Computed values

[DD-PBE0 on HSE06 geometries] monoclinic hafnia (P21/c), tin–tungsten complex (Sn_Hf–W_Hf), charge 0, spin 1, about C1 symmetry, nucleus: W with 7 O at 2.02 to 2.19 Å, part of the defect and with the most spin: N↑ − N↓ in the atom's Voronoi cell = 1.497 electrons
[HSE06] 4H-silicon carbide (P63mc), tantalum incorporated on the silicon sublattice, 4H polytype, charge -1, spin 1, on the quasi-cubic site of Si, about C3v symmetry, nucleus: Si with 4 C at 1.86 to 1.91 Å, 3.31 Å from the atom with the most spin, mean of 3 alike: N↑ − N↓ in the atom's Voronoi cell = 0.020 electrons, l = 0 projected spin population in the atom's PAW sphere = 0.005 electrons, p-projected spin magnetization within the atom's PAW sphere = 0.005 electrons, d contribution to the site's PAW-sphere spin magnetisation = 0.002 electrons